## Ni-Zn-Ga compound Ni2Zn2Ga in No. 12
r2SCAN meta-GGA results
plasma energy ħω_p: 6.25 eV
rms band velocity at the Fermi level: 8.04 ×10⁵ m/s
ρ0λ product: 10.4 ×10⁻¹⁶ Ω m²
ωp,min: 4.59 eV
ωp,max: 7.42 eV
ρ0λ along the best axis: 7.55 ×10⁻¹⁶ Ω m²

## yttrium iridium boride (YIrB) in No. 187
r2SCAN meta-GGA results
remark: metallic, and in good metals electrons carry most of the heat
bulk modulus divided by modulus of rigidity: 4.19
longitudinal speed of sound: 4.58 km/s
vt: 1.95 km/s
average elastic wave velocity vm: 2.20 km/s
T_Debye: 257 K
glass limit of κ_lat: 0.72 W m-1 K-1